DFT results

crystal & symmetry & system & functional & result \\
\hline
RbAg$_{2}$F$_{3}$ & Immm, No. 71 & constrained to the RbNa$_{2}$F$_{3}$ lattice & DFT-PBEsol & avg. NN distance r$_{NN}$ 2.337 Å; average Ag-site bond length (5 nearest neighbors) 2.326 Å \\
CaYTiPt2 & I-4m2 & on the lattice of CaScTiPt2 & DFT-r2SCAN & N(E) within ~0.2 eV of E$_{F}$ 0.747 states/eV per atom; direction-averaged Drude plasma frequency 2.894 eV; basal-plane Drude plasma energy ħω_p 2.898 eV; c-axis Drude plasma frequency 2.887 eV; orientation-averaged ρλ product 17.16 10⁻¹⁶ Ω m²; in-plane ρλ product 17.30 10⁻¹⁶ Ω m² \\
CsClF2 & R-3m & - & PET-MAD-S 1.6 (machine-learned potential) & single-crystal elastic constant C11 23.98 GPa; single-crystal elastic constant C12 14.82 GPa; single-crystal elastic constant C13 10.91 GPa; single-crystal elastic constant C33 8.90 GPa; single-crystal elastic constant C44 -2.90 GPa \\
ordered In$_{0.5}$Al$_{1.5}$PBi & Amm2, No. 38 & - & DFT-HSE06 & E$_{form}$ -0.22 eV/atom \\